Calculated properties

[PBEsol] Ti3W5 [No. 5]: ΘD (elastic) = 323.7 K
[optPBE-vdW] Zn2GaPN4 [I-4]: ΘD (elastic) = 640.7 K
[revPBE0] Al6AsBP6 [No. 160]: ΘD (elastic) = 545.9 K
[N12] Ac2O4Zn [No. 139]: ΘD (elastic) = 362.1 K
[PBEsol] Ge6TaV2 [No. 21]: ΘD (elastic) = 475.2 K
[SG4] SrCaNCl [P-3m1]: ΘD (elastic) = 372.1 K
[PBEsol] Br4Cs2Fr3H [No. 12]: ΘD (elastic) = 102.4 K
[PBEsol] Si5Sn [No. 119]: ΘD (elastic) = 467.4 K
[optPBE-vdW] Be2CdTe4Zn [No. 6]: ΘD (elastic) = 235.4 K
[PBEsol] AgCdScSe3 [No. 8]: ΘD (elastic) = 144.9 K
[PBEsol] PtSi3Ti4 [No. 65] (remark: doubtful: it relaxed to a cell whose proportions differ from the given one's by over 8%): ΘD (elastic) = 461.0 K
[PET-MAD-S 1.6 (machine-learned potential)] Ga2Al4N3P3 [Cm]: ΘD (elastic) = 601.0 K
[PBEsol] MgZr3 [No. 187]: ΘD (elastic) = 248.6 K
[r2SCAN] MoVZr2 [No. 166]: ΘD (elastic) = 292.8 K
[N12] HfMgN4TiZn [No. 10]: ΘD (elastic) = 614.2 K
[HSE12s] Al3As2InN2 [No. 156]: ΘD (elastic) = 413.7 K
[PET-MAD-S 1.6 (machine-learned potential)] GaAlBAs3 [C2221]: ΘD (elastic) = 435.6 K
[PBEsol] Au2PdZn [No. 99]: ΘD (elastic) = 202.4 K
[PBEsol] O4SiZn2 [No. 164]: ΘD (elastic) = 393.8 K [experiment: O4SiZn2 (willemite, R-3): Debye temperature 815 K (298 K, calorimetric, effective value from heat capacity at room temperature)]
[PBEsol] AlLaSSe [No. 6]: ΘD (elastic) = 329.1 K
[r2SCAN] PbS4Si [No. 82]: ΘD (elastic) = 187.4 K
[HSE03] AlHf2Si2 [No. 71]: ΘD (elastic) = 408.7 K
[PBEsol] GaLiSe4Zn2 [No. 121]: ΘD (elastic) = 256.6 K
[r2SCAN] Nb5Pt [No. 65]: ΘD (elastic) = 330.9 K